Simulation summary

When the MoHF$_4$ + F channel of gas-phase MoHF$_5$ dissociation is calculated with ωB97M-V//ωB97X-D3(BJ) (remark: not checked against measurements), the D_0 is 3.27 eV. We ran r2SCAN on the ($\mathrm{C_{i}}$ + $\mathrm{B_{C}}$) complex in 4H-SiC [P6$_3$mc, hexagonal] (4H polytype, charge -1, Cs symmetry, atom: the defect's B, with 1 C and 2 Si as neighbours) and found that its on-site force constant along the stiffest axis (all other atoms fixed) is 47.1 eV/Å², its second-largest eigenvalue of the single-atom Hessian (all other atoms frozen) is 27.8 eV/Å² and its minimum principal value of the onsite force-constant tensor Φ$_{ii}$ (all other atoms clamped) is 7.73 eV/Å². When the gas-phase dissociative ionization e⁻ + SnH3(OMe) → SnH2(OMe) + H⁺ + 2 e⁻ is calculated with r²SCAN-D4//ωB97X-D3(BJ) (remark: not checked against measurements), the 0 K thermochemical threshold energy is 16.59 eV. We ran HSE06 (relaxed in HSE06) on substitutional Cl at the O site in a-InGaZnO with In:Ga:Zn = 2:2:1 (mean over sites, Fermi level at the conduction band minimum, against ½Cl2 and ½O2) (remark: a learned potential made the glass; not checked against measurements; some of its traps are shallow in r2SCAN, and may ionise in a larger cell) and found that its formation energy in charge state -1 is 3.17 eV.